galena (PbS) (Fm$\bar{3}$m), magnesium incorporated on the lead sublattice by r2SCAN+rVV10 => nearest-neighbour distance d$_{NN}$ of Mg (neighbour: S), charge 0 2.64 Å, Δr(Mg) from the lattice site, q = 0 0.00 Å